An Al atom (in C4H10AlO; bonded to O and C, and to 2 Pt of the surface) of the adsorbed product of the step AlMe2(OiPr) → AlMe(OiPr)* + Me* on bare Pt(111) (coverage 0.94 per nm²) was studied in r²SCAN+rVV10 (remark: the program warned about the relaxation's electronic state; the product may have lower forms), where its bond distance R(Al–O) equals 1.79 Å, its bond distance R(Al–C) equals 1.95 Å, its length of the shortest bond from aluminum to surface platinum equals 2.46 Å, its maximum Al–Pt bond distance to the substrate equals 2.47 Å and its height above the topmost non-hydrogen atom of the adsorbate-free surface equals 2.0 Å. An Al atom (bonded to O and 2 C, and to N of the surface) of intact adsorbed AlMe2(OiPr) on TiN(111) with a complete NH monolayer at the would-be N positions (coverage = 1.08/nm2) was studied in r²SCAN+rVV10 (remark: an idealized termination), where its bond distance R(Al–O) equals 1.77 Å, its d_min(Al–C) equals 1.99 Å, its longest Al-C bond distance equals 2.00 Å, its interatomic distance of the Al-N bond (adsorbate to substrate) equals 1.98 Å and its height above the topmost non-hydrogen atom of the adsorbate-free surface equals 2.1 Å.